Compound, Symmetry, lab value, Method, Result
hemimorphite (Zn4Si2O7(OH)2·H2O), -, "refractive index 1.619 (hemimorphite, at 589 nm), refractive index 1.62 (hemimorphite, at 589 nm)", r²SCAN shifted to the HSE06 gap, refractive index for 589 nm light polarised parallel to the a-axis 1.60; refractive index n along [010] at λ = 589 nm 1.59; RI at 589 nm (along c) 1.62
As2CsNpO8, #147, -, r²SCAN shifted to the HSE06 gap, n⊥c (λ = 589 nm) 1.75; RI at 589 nm (along c) 1.80
AgPRb2S4, #2, -, r²SCAN+rVV10 shifted to the HSE06 gap, refractive index at 589 nm in a direction 15° from the b axis 2.07; n at 589 nm along the indicatrix axis 19° from the crystallographic c axis 2.15; index of refraction at 589 nm along a principal axis tilted 12° from a 2.16
C11H9FN2O3, #2, -, r²SCAN+rVV10 shifted to the HSE06 gap, n at 589 nm along the indicatrix axis 44° from the crystallographic c axis 1.51; refractive index at 589 nm in a direction 28° from the b axis 1.84; n at 589 nm along the indicatrix axis 48° from the crystallographic c axis 1.98
NH4F·NH3, #29, -, r²SCAN+rVV10 shifted to the HSE06 gap, refractive index for 589 nm light polarised parallel to the a-axis 1.41; refractive index n along [010] at λ = 589 nm 1.43; RI at 589 nm (along c) 1.41
Bi2Cl7Li, #2, -, r²SCAN shifted to the HSE06 gap+SOC, index of refraction at 589 nm along a principal axis tilted 29° from a 2.15; n at 589 nm along the indicatrix axis 41° from the crystallographic c axis 2.19; refractive index at 589 nm in a direction 14° from the b axis 2.23
Tl2PbZrSe4, C2/c, -, r²SCAN+rVV10 shifted to the HSE06 gap, refractive index at 589 nm nearly normal to the ab plane 3.89; index of refraction at 589 nm along a principal axis tilted 5° from a 4.00; refractive index n along [010] at λ = 589 nm 4.04
HNpO6Sr2, #1, -, r²SCAN shifted to the HSE06 gap, index of refraction at 589 nm along a principal axis tilted 32° from a 1.93; refractive index at 589 nm in a direction 51° from the b axis 2.06; n at 589 nm along the indicatrix axis 33° from the crystallographic c axis 2.07
VO(HPO4)·4H2O, #2, -, r²SCAN+U+rVV10 shifted to the HSE06 gap, index of refraction at 589 nm for light polarized almost perpendicular to the ac-plane 1.57; index of refraction at 589 nm along a principal axis tilted 5° from a 1.60; refractive index at 589 nm nearly normal to the ab plane 1.73
C10H10Br4I2N2O2U, #2, -, r²SCAN shifted to the HSE06 gap+SOC, n at 589 nm along the indicatrix axis 39° from the crystallographic c axis 1.71; refractive index at 589 nm in a direction 49° from the b axis 1.90; index of refraction at 589 nm along a principal axis tilted 37° from a 2.11
Na4Pm3ErS8, R-3m, -, r²SCAN shifted to the HSE06 gap, n⊥c (λ = 589 nm) 2.40; RI at 589 nm (along c) 2.25
C9H12ClN3O3Zn, P-1, -, r²SCAN+rVV10 shifted to the HSE06 gap, refractive index at 589 nm in a direction 36° from the b axis 1.54; index of refraction at 589 nm along a principal axis tilted 24° from a 1.84; n at 589 nm along the indicatrix axis 18° from the crystallographic c axis 2.16
C18H20Li2O12, P-1, -, r²SCAN+rVV10 shifted to the HSE06 gap, refractive index at 589 nm in a direction 31° from the b axis 1.50; n at 589 nm along the indicatrix axis 13° from the crystallographic c axis 2.01; index of refraction at 589 nm along a principal axis tilted 33° from a 2.10
Mg14TiVO16, P4/mmm, -, r²SCAN+U shifted to the HSE06 gap, n⊥c (λ = 589 nm) 1.80; RI at 589 nm (along c) 1.83
CaCl6TlU, #163, -, r²SCAN+U shifted to the HSE06 gap, n⊥c (λ = 589 nm) 1.80; RI at 589 nm (along c) 1.77
Bi2BrO4Sm, #123, -, r²SCAN shifted to the HSE06 gap, n⊥c (λ = 589 nm) 2.42; RI at 589 nm (along c) 2.29
As4Ni4Ti3, #121, -, r²SCAN shifted to the HSE06 gap, n⊥c (λ = 589 nm) 5.51; RI at 589 nm (along c) 5.67
B2F8V, #12, -, r²SCAN+U+rVV10 shifted to the HSE06 gap, refractive index n along [010] at λ = 589 nm 1.39; n at 589 nm along the indicatrix axis 47° from the crystallographic c axis 1.40; index of refraction at 589 nm along a principal axis tilted 34° from a 1.42
Cs2Cu2K4O5, #12, -, r²SCAN shifted to the HSE06 gap, n at 589 nm along the indicatrix axis 43° from the crystallographic c axis 1.72; refractive index n along [010] at λ = 589 nm 1.92; index of refraction at 589 nm along a principal axis tilted 45° from a 2.27
C7H11NO7, #4, -, r²SCAN+rVV10 shifted to the HSE06 gap, refractive index n along [010] at λ = 589 nm 1.50; index of refraction at 589 nm along a principal axis tilted 35° from a 1.66; n at 589 nm along the indicatrix axis 41° from the crystallographic c axis 1.81
FeF2·2H2O, #12, -, r²SCAN+U+rVV10 shifted to the HSE06 gap, n at 589 nm along the indicatrix axis 32° from the crystallographic c axis 1.48; refractive index n along [010] at λ = 589 nm 1.53; index of refraction at 589 nm along a principal axis tilted 43° from a 1.54
Ag2Nb4O11, #161, -, r²SCAN shifted to the HSE06 gap, n⊥c (λ = 589 nm) 2.41; RI at 589 nm (along c) 2.49
AsLiMnO5, #2, -, r²SCAN+U shifted to the HSE06 gap, refractive index at 589 nm in a direction 45° from the b axis 2.16; index of refraction at 589 nm along a principal axis tilted 25° from a 2.23; n at 589 nm along the indicatrix axis 10° from the crystallographic c axis 2.45
Cl3K2N3O5Ru, #11, -, r²SCAN shifted to the HSE06 gap, index of refraction at 589 nm along a principal axis tilted 6° from a 1.80; refractive index n along [010] at λ = 589 nm 1.84; refractive index at 589 nm nearly normal to the ab plane 2.24